First-principles data

According to HSE, a nearest-neighbor Y_Hf–Li_i pair in monoclinic HfO2 (charge -1, spin 1/2, about C1 symmetry, nucleus: Hf with 7 O at 2.05 to 2.26 Å, 5.62 Å from the atom with the most spin) (remark: hardly checked against measurements for such a metal; this charge is never the stable one; the orbital term is left out, and may be large; the isotropic part lacks core polarization) has a ¹⁷⁷Hf isotropic hyperfine parameter a_iso of 17.6 MHz and a ¹⁷⁷Hf anisotropic hyperfine parameter b (A∥ = a + 2b) of -0.44 MHz.